Calculated properties

Q: What does r²SCAN give for BeH₅B (space group I-4, no. 82)?
A: The ΔE_f is -0.1 eV/atom.

Task: estimate the r²SCAN+rVV10 result for PdFeSb₂ (space group P-3m1, no. 164).
Answer: ΔE_f -0.1 eV/atom

Task: estimate the r²SCAN result for AlGa₂InO₆ (space group C2, no. 5).
Answer: ΔE_f -2.3 eV/atom

Q: What does r²SCAN give for Y2MoO5 (space group C2/m)?
A: The ΔE_f is -3.2 eV/atom.